[r2SCAN+rVV10] LiGe₃SbTe₅ (#160): mean Bader basin volume (Li) = 4.2 Å³, mean Bader basin volume (Ge) = 20.7 Å³, mean Bader basin volume (Sb) = 24.7 Å³, mean Bader basin volume (Te) = 36.5 Å³
[DFT-r2SCAN] Na₂Nb₂MoS₆ (#155): field gradient Vzz (Na) = -0.91 ×10²¹ V/m², field gradient's asymmetry (Na) = 0.00, quadrupole coupling size (Na) = 2.29 MHz, highest NQR line (Na) = 1.14 MHz, field gradient Vzz (Nb) = -5.04 ×10²¹ V/m², field gradient's asymmetry (Nb) = 0.00
[DFT-r2SCAN] YRhGa₂ (#63): width of hyperbolic range = 0.00 eV, mean interband ε2 from 800 to 2500 nm = 27
[DFT-r2SCAN] Ca₂Zn₃Ge (#69): colour CIELAB (L*) = 82, colour CIELAB (a*) = -2, colour CIELAB (b*) = 10, colour CIELAB (C*) = 11
[r2SCAN+rVV10] C₃₄H₂₆O₄ (#2): mean Bader charge (C) = 0.10 e, mean Bader charge (H) = 0.04 e, mean Bader charge (O) = -1.14 e
[DFT-r2SCAN] Sr₆Au₃N (#14): electrons per atom (filled shells, Au 5d) = 9.9, band centre from the Fermi level (filled shells, Au 5d) = -4.60 eV, electrons per atom (filled shells, N 2p) = 4.9, band centre from the Fermi level (filled shells, N 2p) = -2.00 eV
[r2SCAN + SOC] C₁₀H₁₂BrNO₄ (#2): valence spin splitting = 0.00 meV, valence spin splitting coefficient α = 0.00 eV Å, conduction spin splitting = 0.00 meV, conduction spin splitting coefficient α = 0.00 eV Å
[r2SCAN+rVV10] C₁₆H₁₃ClINO (#2): electrons per atom (filled shells, N 2p) = 3.2, band centre from the valence band top (filled shells, N 2p) = -4.58 eV, electrons per atom (filled shells, I 5p) = 4.9, band centre from the valence band top (filled shells, I 5p) = -1.55 eV, electrons per atom (filled shells, Cl 3p) = 5.0, band centre from the valence band top (filled shells, Cl 3p) = -3.25 eV
[DFT-r2SCAN] Ag₃Al (#44): mean Bader charge (Ag) = -0.34 e, mean Bader charge (Al) = 1.03 e
[r2SCAN+rVV10] Sr₂CdSnCl₈ (#10): band centre from the valence band top (filled shells, Cl 3p) = -2.37 eV
[DFT-r2SCAN] ScW₅Mo₆ (#71): mean Bader charge (Sc) = 1.35 e, mean Bader charge (W) = -0.16 e, mean Bader charge (Mo) = -0.09 e
[DFT-r2SCAN] FeRhIr₂ (#25): net moment = 0.00 μB per atom
[DFT-r2SCAN] Cu4ScS4 (I-42m): resistivity times mean free path along worst axis = 24.8 ×10⁻¹⁶ Ω m²
[DFT-r2SCAN] V₁₂Zn₃Ge (#47): energy of formation = -0.11 eV per atom
[r2SCAN+rVV10] Ba₂CaPt₄Bi₃ (#115): permittivity at 633 nm (ε1) = 1.3, permittivity at 633 nm (ε2) = 15
[DFT-r2SCAN] Sr₃MgRu₂O₉ (#164): net moment = 0.00 μB per atom